Computed values

When trigonal Ga2AlIn3P6 (space group P31m, trigonal) (+2% biaxial strain parallel to (0001), zero out-of-plane strain) is calculated with DFT (PBEsol), the effective mass of electrons is 0.12 m_e.
We ran PW91 on Lu2ScAlO6 (space group P4/mmm) and found that its effective mass of electrons is 0.49 m_e.
When W2Mo2S7Se (space group Pm) (-3% uniaxial strain along [010], other dimensions held) is calculated with WC (remark: doubtful), the effective mass of electrons is 0.56 m_e.
When CdZnTe2 (space group P-4m2) (-0.8% uniaxial strain along [001]) is calculated with DFT (PBE), the effective mass of electrons is 0.06 m_e.
We ran DFT (PBE) on a sheet of SnSSe and found that its effective mass of electrons is 0.35 m_e.
When monoclinic SnSiO4 (space group P21, monoclinic) is calculated with DFT (PBE), the effective mass of electrons is 0.67 m_e.
When tetragonal TaGaCaSrO6 (space group I-4, tetragonal) (biaxially strained by +2.4% in the (001) plane) is calculated with DFT (PBEsol) (remark: doubtful), the effective mass of electrons is 0.89 m_e.
When NaBi2NbO6 (space group P4mm) is calculated with DFT (PBE), the effective mass of electrons is 0.43 m_e.
We ran DFT (PBEsol) on monoclinic ZnBe3O3Se (space group Pm, monoclinic) (ε_[100] = -1.5%, uniaxial) and found that its effective mass of electrons is 0.38 m_e.
When rhombohedral perovskite potassium niobate (ε_[11-20] = +1%, uniaxial) is calculated with DFT (PBEsol), the effective mass of electrons is 0.61 m_e.
When tetragonal SnCdLi2S4 (space group I-42m, tetragonal) is calculated with DFT (PBEsol), the effective mass of electrons is 0.24 m_e.
When Zn2TiGeO6 (space group R3) is calculated with DFT (PBEsol), the effective mass of electrons is 1.58 m_e.